Task: estimate the PET-OMAD-S (machine-learned potential) result for orthorhombic AlGa2N3 (Imm2, #44).
Answer: Debye temperature (elastic) 663.8 K

Q: What does Stillinger-Weber (force field) give for cubic ordered Hg0.25Cd0.75Se (P-43m, #215)?
A: The volume is 27.8 Å^3/atom.

Task: estimate the DFT-r2SCAN result for MgY2F8 (C2/m) (+3% uniaxial strain along [010], other dimensions held) (remark: without LO-TO splitting).
Answer: top zone-centre optical mode 614 cm⁻¹

Task: estimate the PET-OMat-S (machine-learned potential) result for rock-salt niobium monocarbide (Fm-3m, #225) (+1.8% [110]/[001] shear strain).
Answer: strain energy 1.230 meV/atom and shearing stress 1.986 GPa